compound & case & theory & remark & ΔE$_{pen}$ of the molecule through the layer, relative to the free gas-phase molecule [eV] \\
\hline
AlI$_3$ adsorbed on the CH$_3$-precovered Al-terminated Al$_3$Ta(110) surface (8.6 CH$_3$/nm²) & 1.4 nm² cell & optB88-vdW//rev-vdW-DF2 & the layer has a lower arrangement that the search missed; a rough estimate, and no saddle; the path's top lies elsewhere & 2.09 \\
Rh(MeCp)(chd) adsorbed on Rh(211) precovered with 7.9 NH per nm² & 1.78 nm² cell, chd: 1,3-cyclohexadiene & optB88-vdW//rev-vdW-DF2 & a rough estimate, and no saddle & -0.12 \\
Zn(C2H5)2 adsorbed on Ir(111) precovered with 3.1 acac per nm² & 1.61 nm² cell, acac: acetylacetonate & r2SCAN+rVV10//rev-vdW-DF2 & the layer has a lower arrangement that the search missed; the search may have missed a lower arrangement of the layer; a rough estimate, and no saddle & 0.43 \\
Cu(hfac)(cod) adsorbed on Al-terminated θ-CuAl2(001) precovered with 3.8 C2H5 per nm² & 1.83 nm² cell, cod: 1,5-cyclooctadiene, hfac: hexafluoroacetylacetonate & r2SCAN+rVV10//rev-vdW-DF2 & a rough estimate, and no saddle; the path's top lies elsewhere & 0.05 \\
CoCp(CO)2 adsorbed on Co/Si-terminated CoSi(100) precovered with 5.1 I per nm² & 1.56 nm² cell & RPBE//rev-vdW-DF2 & a rough estimate, and no saddle & 3.05 \\
Ti(N(CH3)2)2Cl2 adsorbed on Al-terminated γ-TiAl(110) precovered with 3.7 CH3CH(CH2)CH3 per nm² & 1.37 nm² cell & optB88-vdW//rev-vdW-DF2 & may include a further rebuilding of the surface; a rough estimate, and no saddle; the path's top lies elsewhere & 1.43 \\
Ta(CH3)3Cl2 adsorbed on Si-terminated TaSi2(10-12) precovered with 3.9 N(CH3)2 per nm² & 1.53 nm² cell & optB88-vdW//rev-vdW-DF2 & a rough estimate, and no saddle; the path's top lies elsewhere & 2.19 \\
Si2H6 adsorbed on Mo(321) precovered with 10.8 F per nm² & 1.11 nm² cell & RPBE//rev-vdW-DF2 & a rough estimate, and no saddle; the path's top lies elsewhere & 1.93 \\
MoCl4 adsorbed on Si-terminated Mo3Si(110) precovered with 7.4 CH3 per nm² & 1.35 nm² cell & RPBE//rev-vdW-DF2 & the layer has a lower arrangement that the search missed; a rough estimate, and no saddle; the path's top lies elsewhere & 2.64 \\